First-principles data

compound	symmetry	functional	result
Fr2LiH3	Cmcm	r2SCAN+rVV10	average Bader charge of Fr 0.75 e; average Bader charge of Li 0.87 e; average Bader charge of H -0.79 e
ZnTi4N2S	P-6m2	DFT-r2SCAN	average Bader charge of Zn -0.95 e; average Bader charge of Ti 1.53 e; average Bader charge of N -1.92 e; average Bader charge of S -1.34 e
HfTi2Te	Pnma	DFT-r2SCAN	average atomic basin volume of hafnium from Bader analysis 19.1 Å^3; average atomic basin volume of titanium from Bader analysis 15.2 Å^3; average atomic basin volume of tellurium from Bader analysis 29.1 Å^3
Mg5In4Ga2	Pbam	DFT-r2SCAN	average atomic basin volume of magnesium from Bader analysis 7.9 Å^3; average atomic basin volume of indium from Bader analysis 34.1 Å^3; average atomic basin volume of gallium from Bader analysis 32.0 Å^3